Calculated properties

## Er8MnAl7O24 [P-1]
r2SCAN0 results
E_form: -3.68 eV per atom

## Ce2O4Sr [Pnma]
HSE06 results
calculated lowest direct bandgap: 2.12 eV
calculated band-gap energy (incl. SOC): 2.00 eV

## RbAsF6 [R-3m]
r²SCAN results
E_form: -2.64 eV per atom

## CuO13TaTi5 [Cm]
HSE06 results
calculated band gap Eg: 2.86 eV